compound	symmetry	system	functional	average nearest-neighbor outward relaxation at the defect site [Å]	maximum displacement of a host atom from its unrelaxed position [Å]
Zn4S2SeTe	P3m1, no. 156	neutral sulfur monovacancy (site 1 of 4), 48-atom supercell	r2SCAN meta-GGA	-0.276	0.869
MgCd2ZnO4	C2/m, no. 12	neutral cadmium-on-zinc antisite, 32-atom supercell	HSE06 hybrid DFT	0.107	0.116
FePd2Ni	P2/m	neutral Ni-on-Pd antisite (next to 2 Fe, 4 Ni and 6 Pd), 32-atom cell	DFT (PBEsol)	-0.041	0.054
TaMoCN	P-3m1, no. 164	neutral tantalum-on-molybdenum antisite, 32-atom supercell	r2SCAN meta-GGA	0.007	0.030
CdZn2STe2	P3m1	neutral Te-on-S antisite, 24-atom cell	r2SCAN meta-GGA	0.201	0.256
Hf2SnSSe5	P3m1	neutral Se-on-Sn antisite, 36-atom cell	r2SCAN+D3(BJ)	-0.022	0.024
Ga3AlAsSb3	P1, no. 1	neutral gallium monovacancy (site 1 of 3), 32-atom supercell	r2SCAN meta-GGA	-0.232	0.303
CdHgZn3Te5	P1, no. 1	neutral zinc monovacancy (site 1 of 3), 30-atom supercell	r2SCAN meta-GGA	-0.160	0.225
BaLa2RuO6	R-3	neutral La vacancy, 40-atom cell	r2SCAN meta-GGA	0.136	3.091
NaAuS2O8	P21/c	neutral O vacancy (site 2 of 4), 48-atom cell	r2SCAN meta-GGA	-0.477	1.354
GaAl2PSb2	P1, no. 1	neutral phosphorus-on-antimony antisite (site 2 of 4), 24-atom supercell	r2SCAN meta-GGA	-0.187	0.190
Nb12Pd3In	Pmmm, no. 47	neutral niobium monovacancy (site 1 of 5), 32-atom supercell	r2SCAN meta-GGA	-0.020	0.100